Calculations on a vanadium-for-tungsten substitution paired with an adjacent hydrogen adatom in free-standing 2H-phase monolayer WSe2 with HSE (remark: the same atoms are lower as another defect; such sites, shapes and spins missed their lab check) yield a net spin moment (charge 0) of 0.0 μB, a distance from the V atom to its nearest neighbour, H (charge 0) of 1.72 Å, a Bader charge of the V atom (charge 0) of 1.26 e, a distance from the H atom to its nearest neighbour, V (charge 0) of 1.72 Å, a Bader charge of the H atom (charge 0) of -0.07 e and a net spin moment (charge -1) of 1 μB.

With rev-vdW-DF2, we obtain for adsorbed CH3N on Co(0001) a net Bader charge on the adsorbate of -0.59 e, a work function change on adsorption (one adsorbate per 0.85 nm²) of -0.55 eV and a highest harmonic wavenumber of the adsorbate of 2991 cm-1.

Calculations on P21/c Hf0.5Zr0.5O2 with 3.12% of the cations replaced by Ca, charge-balanced by O vacancies at 1.56% site concentration (epitaxial constraint: polar phase (111), biaxial strain +2%, orientation of lowest energy for this phase, 1 SQS, Zr16Hf15CaO63) with DFT-LDA (remark: not checked against measurements) yield an energy relative to the polar Pca21 film of -9.2 meV per formula unit.

Calculations on the etch step (*O)3Si(OH) + HCl(g) → (*O)3SiCl + H2O(g) (HCl replacing OH) on amorphous SiO2 with 4.1 OH per nm² (at a site where one Si atom starts bonded to O at 1.60, O at 1.63, O at 1.64, O at 1.64 Å, 1.45 nm² cell) with ωB97M-V//r2SCAN+rVV10 with a CCSD(T) cluster correction (remark: r2SCAN+rVV10 missed its lab check on barriers; one patch of a glass that a learned potential made; one site of one small amorphous model; the surface is metastable, as it has a lower form) yield an activation barrier (from the adsorbed state) of 1.28 eV, a transition-state energy (relative to the separated reactants) of 0.95 eV and a reverse barrier (from the adsorbed products) of 0.84 eV.

Calculations on an O vacancy near the interface of amorphous HfO2 on monolayer WS2 (6.1 Å into the amorphous HfO2 from interface 1, at a site bonded to 3 Hf) with HSE06+D3(BJ) (remark: one site in one model; includes a wider rearrangement of the stack; not converged with the cell's size; a lower structure may be missing; this method missed its lab check) yield an effective correlation energy U (charge +1) of -0.07 eV.

Calculations on the abstraction reaction GaF3 + CH3 → GaF2 + CH3F in the gas phase with transition-state theory with Eckart tunneling on CCSD(T)//ωB97X-D3(BJ) (remark: this method's rates of abstraction were about tenfold off measurements; a large T1 diagnostic; its basis overbinds saddles with such heavy atoms, so the barrier is probably too low) yield a log10 of the rate constant in cm³ molecule⁻¹ s⁻¹ (100 °C, high-pressure limit) of -30.4, a log10 of the rate constant in cm³ molecule⁻¹ s⁻¹ (200 °C, high-pressure limit) of -26.6, a log10 of the rate constant in cm³ molecule⁻¹ s⁻¹ (300 °C, high-pressure limit) of -24.0 and a log10 of the rate constant in cm³ molecule⁻¹ s⁻¹ (400 °C, high-pressure limit) of -22.2.

Calculations on the reaction SiHCH3* → SiCH3* + H* on Si-terminated NbSi2(10-12) with harmonic transition-state theory on r2SCAN+rVV10//rev-vdW-DF2 (remark: the same calculation in rev-vdW-DF2 missed its lab check on barriers) yield a log10 of the forward rate constant in s⁻¹ (200 °C) of 13.0, a log10 of the forward rate constant in s⁻¹ (300 °C) of 13.1, a log10 of the forward rate constant in s⁻¹ (400 °C) of 13.1 and a log10 of the backward rate constant in s⁻¹ (300 °C, per site at unit coverages) of 9.1.

With RPBE//rev-vdW-DF2, we obtain for the reaction Ti(CH3CH(CH3)O)* + H* → Ti* + CH3CH(CH3)OH* on N/Ti-terminated TiN(100) (remark: the saddle is only one stage's, and another may be higher; DFT didn't follow the whole path) an activation barrier from the separately adsorbed reactants of 1.41 eV.